Q: What does DFT (PBE) give for a neutral Co vacancy in CoP3 (space group Im-3) (32-atom cell)?
A: The density of states N(E) averaged over approximately E$_F$ ± 0.4 eV is 0.211 states/eV per atom.

Q: What does PET-OMAD-S+D3(BJ) (machine-learned potential) give for tetragonal InScN$_2$ (space group P4/mmm)?
A: The G$_{Hill}$ is 127.2 GPa, the polycrystalline Young's modulus (Hill) is 314.7 GPa, the single-crystal elastic constant C11 is 398.9 GPa, the single-crystal elastic constant C12 is 88.44 GPa, the single-crystal elastic constant C13 is 123.2 GPa and the single-crystal elastic constant C33 is 329.8 GPa.